{"formula": "Ta14WRu", "sg": "Cmmm", "xc": "DFT (r2SCAN)", "V/N [A^3/atom]": 18}
{"formula": "CaMgTi2O6", "sg": "R3", "xc": "DFT (r2SCAN)", "V/N [A^3/atom]": 11}